DFT results

With PET-MAD-S 1.6 (machine-learned potential), we obtain for orthorhombic Hf₃P in #63 (remark: without LO-TO splitting) a highest-frequency Γ mode without LO–TO splitting of 318 cm⁻¹. With PET-OMat-S (machine-learned potential), we obtain for tetragonal Rb₂PBr₅ in #107 (remark: without LO-TO splitting) a highest-frequency Γ mode without LO–TO splitting of 365 cm⁻¹. Calculations on rhombohedral Pt₂Ag₃ in #166 with PBEsol (remark: without LO-TO splitting) yield a highest-frequency Γ mode without LO–TO splitting of 184 cm⁻¹. Calculations on La4PdZn in P4/mcc with PET-OMAD-S (machine-learned potential) (remark: without LO-TO splitting) yield a highest-frequency Γ mode without LO–TO splitting of 139 cm⁻¹.